DFT results

At the a fit to the RPA's screening (on r²SCAN's bands) level, AlGaCdTe₄ [I4̄, tetragonal] shows a range-separation parameter μ of 1.15 Å⁻¹. According to a fit to the RPA's screening (on r²SCAN's bands), CdRbSb [P6₃/mmc, hexagonal] has a range-separation parameter μ of 1.07 Å⁻¹. According to a fit to the RPA's screening (on r²SCAN's bands), K₂Te₃ (dipotassium tritelluride) [Pnma, orthorhombic] has a range-separation parameter μ of 1.07 Å⁻¹. At the a fit to the RPA's screening (on r²SCAN's bands) level, Ca₅Si₂N₆ [C2/m, monoclinic] shows a range-separation parameter μ of 1.36 Å⁻¹.